## L10 PdPt
AM05 results
remark: doubtful: it includes the strain energy of another functional's geometry
ΔE_mix vs. Fm-3m Pd and Fm-3m Pt: -30.61 meV per atom